Calculated properties

Task: estimate the r²SCAN+rVV10 result for an m-HfO2 (111) slab in vacuum (P21/c, 8 cation layers) (surface oxygen replaced by fluorine (2 F per O), 4 O exchanged per side per 49 Å²) (remark: not checked against measurements).
Answer: effective CN in cation plane 1, numbered from the surface inward and averaged over both faces 6.3, effective CN in cation plane 2, numbered from the surface inward and averaged over both faces 6.7, effective CN in cation plane 3, numbered from the surface inward and averaged over both faces 6.7 and effective CN in cation plane 4, numbered from the surface inward and averaged over both faces 6.8

Task: estimate the r²SCAN+rVV10 result for an m-ZrO2 (111) slab in vacuum (P21/c, 5 cation layers) (1 O adsorbed as peroxide per 49 Å² cell on each surface) (remark: not checked against measurements).
Answer: effective CN in cation plane 1, numbered from the surface inward and averaged over both faces 6.0, effective CN in cation plane 2, numbered from the surface inward and averaged over both faces 6.7 and effective CN in cation plane 3, numbered from the surface inward and averaged over both faces 6.7

Task: estimate the r²SCAN+rVV10 result for a free-standing (001) film of 8 cation layers cut from polar orthorhombic (Pca21) Hf0.5Zr0.5O2 (polar axis c, Hf and Zr in alternate planes, 1×2 cell, with 1 × (O²⁻ added on the positive face and O²⁻ taken off on the negative face) per 53 Å² cell) (remark: not checked against measurements).
Answer: effective co-ordination number of cation layer 1, counting inwards from the face with positive bound polarisation charge 4.8, effective co-ordination number of cation layer 2, counting inwards from the face with positive bound polarisation charge 6.6, effective co-ordination number of cation layer 3, counting inwards from the face with positive bound polarisation charge 6.9, effective co-ordination number of cation layer 4, counting inwards from the face with positive bound polarisation charge 6.8, effective co-ordination number of cation layer 5, counting inwards from the face with positive bound polarisation charge 6.8 and effective co-ordination number of cation layer 6, counting inwards from the face with positive bound polarisation charge 6.8